At the r²SCAN level, tetragonal Pd4Pt8Te5 (I4/mmm) shows a V/N of 19 Å³ per atom.
According to r2SCAN+rVV10, Rb2CuInBr6 (I4/m) has a V/N of 30 Å³ per atom.
At the r²SCAN level, monoclinic Hg2SnF6 (C2/m) shows a V/N of 17 Å³ per atom.
According to r²SCAN, Fe3AlO6 (Pna21) has a V/N of 10 Å³ per atom.
At the r²SCAN level, MnRuF6 (R-3) shows a V/N of 13 Å³ per atom.
At the r²SCAN level, monoclinic Sr2NiSi (C2/m) (ISPIN = 1) shows a V/N of 33 Å³ per atom.
At the PBEsol level, tetragonal InGaTe2 (I4/mcm) shows a V/N of 28 Å³ per atom.
According to PBEsol, tetragonal YThFe4Ge4 (P4/mmm) has a V/N of 16 Å³ per atom.